Compound & Symmetry & Case & Functional & Share of the lattice thermal conductivity that is tunnelling between modes at 300 K by the Boltzmann equation in a learned potential [%] & Share of the heat-carrying phonons' scattering that is by four-phonon collisions at 300 K by the Boltzmann equation in a learned potential [%] & Free path beyond which half of the heat is carried at 300 K by the Boltzmann equation in a learned potential [nm] & Lattice thermal conductivity along a at 300 K by the Boltzmann equation in a learned potential [W/(m K)] & Lattice thermal conductivity along b at 300 K by the Boltzmann equation in a learned potential [W/(m K)] & Lattice thermal conductivity along c at 300 K by the Boltzmann equation in a learned potential [W/(m K)] \\
\hline
In5 P3 S3 & Pmm2, No. 25 & temperature: 300 & Boltzmann equation in PET-MAD, on a structure that the potential relaxed and DFT didn't & 0.69 & 19.5 & 107.0 & 13.28 & 5.01 & 7.50 \\